According to r²SCAN+rVV10, tetragonal Sc3CuAl2 [P4/mmm] has a density of states within about 0.2 eV of the Fermi level of 0.570 states/eV per atom.
According to r²SCAN+D3(BJ)-ATM, hexagonal AuGaSSe [P6_3mc] (cell parameters taken from InGaSSe) has a density of states within about 0.2 eV of the Fermi level of 0.603 states/eV per atom.
At the PBEsol level, monoclinic Ru2RhPt [P2/m] (remark: doubtful: the average over energy may be far from the value at the Fermi level itself, and can even change the other way) shows a density of states within about 0.2 eV of the Fermi level of 1.200 states/eV per atom.
At the PBEsol level, trigonal Cu2NiO2 [P-3m1] shows a density of states within about 0.2 eV of the Fermi level of 0.474 states/eV per atom, a spin polarisation near the Fermi level of 61.35 % and a largest spin moment on one atom of 0.716 μB.
According to HSE06, rhombohedral NiPtH6 [R-3] has a density of states within about 0.2 eV of the Fermi level of 0.125 states/eV per atom.
According to r2SCAN, monoclinic TiB3N4 [Pm] has a density of states within about 0.2 eV of the Fermi level of 0.194 states/eV per atom.
At the PBEsol level, tetragonal Ca2PtAuN [P4/mmm] (cell parameters taken from Ca2NiAuN) shows a density of states within about 0.2 eV of the Fermi level of 0.303 states/eV per atom, a Drude plasma energy (mean over directions) of 5.230 eV, a Drude plasma energy (in the basal plane) of 4.311 eV, a Drude plasma energy (along c) of 6.701 eV, a resistivity times mean free path, ρλ (mean over directions) of 13.96 10⁻¹⁶ Ω m² and a resistivity times mean free path, ρλ (in the basal plane) of 20.03 10⁻¹⁶ Ω m².
At the PBEsol+SOC level, Dy2CN2O2 [P-3m1] (on the lattice of La2CN2O2) shows a density of states within about 0.2 eV of the Fermi level of 2.000 states/eV per atom, a largest spin moment on one atom of 4.720 μB and a largest orbital moment on one atom, in size of 2.655 μB.